First-principles data

Crystal; Symmetry; Method; Result
Rb3SmY2S6; C2/m; r2SCAN+rVV10; "electron mass (along a) 0.51 m_e; electron mass (along b) 0.51 m_e; electron mass (normal to the ab plane) 0.69 m_e"
BaSrGeSe4; P21/m; r2SCAN+rVV10; "electron mass (along b) 0.51 m_e; electron mass (at 7° from the normal to the ab plane) 0.83 m_e; electron mass (at 7° from a) 3.5 m_e"
C11H12O7S; P21/m; r2SCAN+rVV10; "electron mass (along b) 1.4 m_e; electron mass (along a) 1.8 m_e"
C10H8AuCl2N3O3; C2/c; r2SCAN+rVV10; electron mass (along [101]) 2.2 m_e
Zn2Fe7O12; I41/amd; r2SCAN+U; "electron mass (in the ab plane) 1.5 m_e; electron mass (along c) 1.6 m_e"
K3TmSi2O7; P63/mcm; r²SCAN; "electron mass (in the ab plane) 0.61 m_e; electron mass (along c) 0.51 m_e"
PbZnP2O7; P21/c; r²SCAN; "electron mass (at 7° from a) 0.80 m_e; electron mass (at 7° from the normal to the ab plane) 1.2 m_e; electron mass (along b) 1.7 m_e"
VBO4; P-1; r²SCAN; "electron mass (at 9° from a) 5.8 m_e; electron mass (at 7° from c) 18 m_e"
Ba(BF4)2; R-3m; r²SCAN; "electron mass (in the ab plane) 0.56 m_e; electron mass (along c) 0.72 m_e"
FrZnCrF6; Imma; r2SCAN+U; electron mass (along b) 0.92 m_e
SrPtBr6; C2/c; r2SCAN+rVV10; "electron mass (along b) 0.92 m_e; electron mass (along c) 1.1 m_e; electron mass (normal to the bc plane) 16 m_e"
UTeO5; Pbcm; r2SCAN+rVV10; electron mass (along c) 11 m_e
C10H16N10OS2; P-1; r2SCAN+rVV10; "electron mass (at 12° from a) 4.1 m_e; electron mass (at 23° from [1−10]) 7.6 m_e; electron mass (at 16° from the normal to the ab plane) 18 m_e"
Sn2ClF3; P21/m; r2SCAN+rVV10; "electron mass (along b) 0.35 m_e; electron mass (at 9° from a) 0.69 m_e; electron mass (at 9° from the normal to the ab plane) 2.5 m_e"
CsCuMgF6; Imma; r²SCAN; electron mass (along b) 2.0 m_e
CsRbZn2Sb2; P-3m1; r2SCAN+rVV10; "electron mass (in the ab plane) 0.35 m_e; electron mass (along c) 0.58 m_e"
LiCm2HO3; Immm; r²SCAN; "electron mass (along a) 0.45 m_e; electron mass (along b) 0.53 m_e; electron mass (along c) 1.3 m_e"
AgIn3P2Te2; P-4m2; r2SCAN+rVV10; "electron mass (in the ab plane) 0.058 m_e; electron mass (along c) 0.082 m_e"
KMgScCl6; P-31c; r2SCAN+rVV10; electron mass (in the ab plane) 40 m_e
C6H15BaO13P3; P-1; r2SCAN+rVV10; electron mass (along a) 1.6 m_e
CaMgGe; P4/nmm; r²SCAN; "electron mass (in the ab plane) 0.42 m_e; electron mass (along c) 0.67 m_e"
Rb2PbBr3Cl; Immm; r2SCAN+rVV10; "electron mass (along b) 0.097 m_e; electron mass (along a) 0.93 m_e"
Ba3AlN3; P63/m; r²SCAN; "electron mass (in the ab plane) 0.24 m_e; electron mass (along c) 0.65 m_e"
Ca2NiN2; I4/mmm; r²SCAN; "electron mass (in the ab plane) 5.7 m_e; electron mass (along c) 2.2 m_e"